{"compound": "LaCu4Ge2", "space_group": "Cmmm", "method": "r2SCAN", "elastic stiffness C11 [GPa]": 199, "elastic stiffness C12 [GPa]": 83.2, "elastic stiffness C13 [GPa]": 47.6, "elastic stiffness C22 [GPa]": 152, "elastic stiffness C23 [GPa]": 79.0, "elastic stiffness C33 [GPa]": 196}
{"compound": "BaHfP2", "space_group": "R-3m", "method": "r2SCAN", "remark": "metallic, and in good metals electrons carry most of the heat", "ratio of bulk modulus to shear modulus": 1.58, "longitudinal sound velocity vL [km s⁻¹]": 4.71, "transverse acoustic velocity [km s⁻¹]": 2.76, "average sound velocity [km s⁻¹]": 3.06, "T_Debye [K]": 313, "glass limit of κ_lat [W/mK]": 0.67}
{"compound": "Cs2AuHCl6", "space_group": "I4/mmm", "method": "r2SCAN+rVV10", "calculated smallest same-k valence-to-conduction gap with SOC [eV]": 1.91}
{"compound": "KAgSn2Cl6", "space_group": "P1", "method": "r2SCAN+rVV10 shifted to the HSE06 gap", "long-wavelength index of refraction": 1.98, "ion-clamped dielectric constant": 3.93, "refractive index at 589 nm": 2.06, "birefringence Δn at long wavelengths": 0.075, "refractive-index anisotropy at 589 nm": 0.093, "Abbe number (νd)": 18}
{"compound": "Ti3Pd4Sb4", "space_group": "I-42m", "system": "121Sb Mössbauer spectrum", "method": "r2SCAN", "⟨δ⟩ relative to InSb [mm/s]": 1.69}
{"compound": "Pd2AgGa8", "space_group": "C2/m", "method": "r2SCAN", "n(Pd 4d) per atom summed over filled states": 9.2, "EF-referenced center of mass of the occupied Pd 4d partial DOS [eV]": -3.98, "n(Ag 4d) per atom summed over filled states": 9.7, "EF-referenced center of mass of the occupied Ag 4d partial DOS [eV]": -5.21, "n(Ga 4s) per atom summed over filled states": 1.2, "EF-referenced center of mass of the occupied Ga 4s partial DOS [eV]": -6.11}
{"compound": "La5NS4", "space_group": "R-3m", "method": "r2SCAN", "plasma energy [eV]": 4.42, "rms electron group velocity at EF [×10⁵ m/s]": 6.33, "product of electrical resistivity ρ and carrier mean free path λ [×10⁻¹⁶ Ω m²]": 17.3, "ωp,min [eV]": 4.26, "largest principal plasma frequency [eV]": 4.71, "resistivity–mean free path product along the best axis [×10⁻¹⁶ Ω m²]": 15.5}
{"compound": "HfFe4Ag", "space_group": "F-43m", "method": "r2SCAN+SOC", "orbital moment of Hf for a-axis magnetisation [μ_B]": -0.042, "orbital moment of Fe for a-axis magnetisation [μ_B]": 0.042, "orbital moment of Ag for a-axis magnetisation [μ_B]": -0.012}